Simulation summary

Calculations on LaYO₃ (space group P3m1) (under 2.5 GPa) with WC yield a computed min. direct gap of 4.336 eV.

With PET-OMAD-S (machine-learned potential), we obtain for ordered Si₀.₁₂₅Ge₀.₈₇₅ (space group P4̄3m) a lowest ω_opt(Γ) (< 0 if imaginary) of 72.54 cm^-1.

With GGA-PBEsol, we obtain for orthorhombic PtSi ((001) plane strained biaxially by -2.4%) a DOS near EF (about ±0.2 eV) of 0.252 states/eV per atom, a total energy per atom referenced to zero strain of 16.26 meV/atom and an average in-plane stress (tensile positive) of -7.280 GPa.

Calculations on BaCaW2O8 (space group I-4) with PBE0@PBE yield a computed min. direct gap of 6.867 eV.